First-principles data

We ran r2SCAN+rVV10 on Ba<sub>4</sub>(Se<sub>2</sub>)(SeH)<sub>2</sub>F<sub>4</sub> [I4/mmm, No. 139] and found that its enthalpy of formation is -2.50 eV atom⁻¹.

When ZnHfF<sub>6</sub> [P-31c, No. 163] is calculated with PBE, the magnetic moment per atom is 0.00 μB/atom.

When HgZn<sub>2</sub>Cl<sub>6</sub> [C2/m, No. 12] (gap: HSE06, wavelength: 589, thickness: 500) is calculated with r2SCAN+rVV10 with independent particles and HSE06's gap, at long wavelengths, the independent-particle refractive index in the long-wavelength limit is 1.89 and the long-wavelength birefringence in the independent-particle approximation is 0.115.

We ran r2SCAN on Y<sub>3</sub>FeNi<sub>8</sub> [R-3m, No. 166] and found that its cell volume per atom is 14.4 Å³/atom.

When Li<sub>2</sub>AlBS<sub>4</sub> [I-4, No. 82] is calculated with r2SCAN, the cell volume per atom is 17.4 Å³/atom.

We ran r2SCAN on Hf<sub>3</sub>Nb<sub>7</sub> [C2/m, No. 12] (NSP calculation) and found that its ρ is 10.23 g/cm³, its E<sub>coh</sub> per atom is 6.37 eV atom⁻¹ and its electronic density of states at the Fermi level N(E<sub>F</sub>) is 1.373 per eV per atom.

When Sr2Bi2Ni3O12 [P312] is calculated with r2SCAN, the enthalpy of formation is -1.45 eV atom⁻¹.

When Mg<sub>4</sub>Co<sub>2</sub>TiO<sub>8</sub> [I4/mmm, No. 139] is calculated with r2SCAN+U, the enthalpy of formation is -2.60 eV atom⁻¹.

When La<sub>2</sub>NiCoO<sub>6</sub> [P2<sub>1</sub>/c, No. 14] is calculated with r2SCAN+U, the ρ is 7.11 g/cm³ and the energy relative to competing phases is -15 meV/atom.

We ran r2SCAN on TaMo<sub>2</sub>B<sub>2</sub> [P4/mbm, No. 127] and found that its enthalpy of formation is -0.50 eV atom⁻¹.

When KHSO<sub>4</sub> [P2<sub>1</sub>2<sub>1</sub>2<sub>1</sub>, No. 19] is calculated with r2SCAN, the theoretical min. direct gap is 6.27 eV.

We ran r2SCAN on Na<sub>2</sub>B<sub>4</sub>O<sub>6</sub>(C<sub>2</sub>O<sub>4</sub>) [Pm, No. 6] and found that its magnetic moment per atom is 0.00 μB/atom.

We ran r2SCAN on CsCuH2 [I4/mcm] and found that its magnetic moment per atom is 0.00 μB/atom.

We ran r2SCAN on LiAg<sub>2</sub>VS<sub>4</sub> [P-42m, No. 111] and found that its ρ is 3.17 g/cm³, its energy relative to competing phases is -7 meV/atom and its E<sub>coh</sub> per atom is 3.72 eV atom⁻¹.

We ran r2SCAN on L10 CoNi and found that its maximum local magnetic moment is 2.00 Bohr magnetons, its volume magnetization μ<sub>0M</sub> is 1.41 T, its spin polarization ratio at the Fermi energy (absolute value) is 57 % and its ferromagnetic stabilization energy relative to the lowest competing magnetic order is 121 meV per magnetic atom. Measurements on Co0.5Ni0.5 (alloy, Fm-3m) find a saturation moment per atom of 1.14 μB. Measurements on CoNi (Fm-3m) find an ordered moment of 1.8 μB (for Co, neutron diffraction).

When Mg<sub>3</sub>Ag<sub>4</sub>Sn [Im-3m, No. 229] is calculated with PBE, the enthalpy of formation is -0.17 eV atom⁻¹.